Crystal & Case & Theory & Remark & O(film)–Si(electrode) contacts per unit interface area [per nm²] & Shortest O(film)–Si(electrode) distance [angstrom] & Mean contact distance d(O_film–Si_electrode) [angstrom] & N(film)–Si(electrode) contacts per unit interface area [per nm²] & Shortest N(film)–Si(electrode) distance [angstrom] & Mean contact distance d(N_film–Si_electrode) [angstrom] \\
\hline
shorted Hf₀.₅Zr₀.₅O₂-based FeCAP (Pca21 phase, (001) orientation) with CoSi₂(001) electrodes terminated by silicon & 8 cation planes thick, ordered alloy, fluorite-type CoSi2 strained to fit the film, abrupt single-domain model, polarization counted from cubic fluorite, with 1/2 N added for each outermost cation at its top interface, polarized away from the top interface, at the interface that the polarization points away from & r²SCAN+rVV10 & not checked against measurements; the electrode is strained by up to 5.1% & 7.6 & 1.68 & 1.69 & 11.4 & 1.81 & 1.86 \\